revPBE predicts that KGeAsBr2 (space group P-6m2, No. 187) (external pressure of 1.5 GPa) has a density of states N(E) averaged over approximately EF ± 0.2 eV of 1.231 states/eV per atom. revPBE predicts that K2NiF4-type Sr2CrO4 has a density of states N(E) averaged over approximately EF ± 0.2 eV of 0.396 states/eV per atom, a spin polarisation near the Fermi level of 99.54 % and a maximum site-projected spin moment of 1.817 μB. AM05 gives Bi2RuFeO6 (space group Pmm2, No. 25) (remark: doubtful) a density of states N(E) averaged over approximately EF ± 0.2 eV of 0.428 states/eV per atom, a spin polarisation near the Fermi level of -58.51 % and a maximum site-projected spin moment of 3.572 μB. revPBE predicts that TaNbN2 (space group P-6m2, No. 187) ((0001)-plane biaxial strain: -2%) has a density of states N(E) averaged over approximately EF ± 0.2 eV of 0.176 states/eV per atom and a ⟨vF⟩ of 4.048 10⁵ m/s. rVV10 predicts that CrSe2 (chromium diselenide) (space group P-3m1, No. 164) (ε_[11-20] = +2%, uniaxial) has a density of states N(E) averaged over approximately EF ± 0.2 eV of 0.606 states/eV per atom, a ⟨vF⟩ of 3.674 10⁵ m/s, a spin polarisation near the Fermi level of 65.96 %, a maximum site-projected spin moment of 2.433 μB, a total energy per atom referenced to zero strain of 2.073 meV per atom and a σ_uniaxial (tensile > 0) of 1.583 GPa. DFT-PBEsol predicts that IrCoAl4 (space group Cmmm) (+1.5% uniaxial strain along [100], other dimensions held) has a density of states N(E) averaged over approximately EF ± 0.2 eV of 0.424 states/eV per atom, a total energy per atom referenced to zero strain of 3.648 meV per atom and a σ_uniaxial (tensile > 0) of 5.128 GPa. DFT (LDA) gives Mn2SeTe (space group P-6m2, No. 187) (+1% (11-20) biaxial strain, out-of-plane dimension fixed) (remark: doubtful) a density of states N(E) averaged over approximately EF ± 0.2 eV of 0.127 states/eV per atom. SCAN gives ZrWC2 (space group R-3m, No. 166) a density of states N(E) averaged over approximately EF ± 0.2 eV of 0.265 states/eV per atom and a ⟨vF⟩ of 6.250 10⁵ m/s. GFN1-xTB (tight binding) gives GeSi4C4Sn (space group Imm2, No. 44) (+2% (001) biaxial strain, out-of-plane dimension fixed) a density of states N(E) averaged over approximately EF ± 0.2 eV of 0.191 states/eV per atom, a total energy per atom referenced to zero strain of 11.81 meV per atom and a direction-averaged in-plane stress σip (positive for tension) of 6.787 GPa. DFT-r2SCAN predicts that TaW2 (space group Fmmm, No. 69) ((001)-plane biaxial strain: -0.75%) has a density of states N(E) averaged over approximately EF ± 0.2 eV of 0.428 states/eV per atom, a ⟨vF⟩ of 7.780 10⁵ m/s, a total energy per atom referenced to zero strain of 2.475 meV per atom and a direction-averaged in-plane stress σip (positive for tension) of -3.312 GPa. DFT-PBE predicts that MnP-type palladium monogermanide (space group Pnma, No. 62) (shear strain of +1.2% between the [100] and [001] directions) has a density of states N(E) averaged over approximately EF ± 0.2 eV of 0.260 states/eV per atom, a total energy per atom referenced to zero strain of 0.577 meV per atom and a tangential stress of 0.917 GPa. DFT-r2SCAN gives Na (sodium) (space group P6_3/mmc, No. 194) a density of states N(E) averaged over approximately EF ± 0.2 eV of 0.452 states/eV per atom and a ⟨vF⟩ of 10.57 10⁵ m/s. DFT-r2SCAN predicts that PdNiGeSi (space group P4mm, No. 99) ((100)-plane biaxial strain: +0.8%) has a density of states N(E) averaged over approximately EF ± 0.2 eV of 0.282 states/eV per atom. AM05 gives PbGe (space group F-43m, No. 216) (lattice parameters set to SnGe values) a density of states N(E) averaged over approximately EF ± 0.2 eV of 0.123 states/eV per atom. DFT-PBE gives VW4 (space group Fmmm, No. 69) a density of states N(E) averaged over approximately EF ± 0.2 eV of 0.463 states/eV per atom. DFT (LDA) predicts that WHfS2Se2 (space group P-6m2, No. 187) (lattice parameters set to WMoS2Se2 values) has a density of states N(E) averaged over approximately EF ± 0.2 eV of 0.355 states/eV per atom.